{"compound": "TeSe", "space_group": "P1", "method": "HSE06 + spin-orbit coupling", "relaxation-time-normalized electrical conductivity of the undoped crystal at 600 K [×10¹⁸ per Ω m s]": 0.0012, "relaxation-time-normalized electrical conductivity of the undoped crystal at 900 K [×10¹⁸ per Ω m s]": 0.043}